According to r2SCAN, Ba₆PdPt₂Au in R3 has an elastic modulus c15 of -0.7 GPa.